[RPBE//rev-vdW-DF2] reaction AlCl* + H* → Al* + HCl* on Al/Cu-terminated θ-CuAl2(101) (remark: this method puts whole depositions too far uphill): ΔrE for separately adsorbed species = 1.59 eV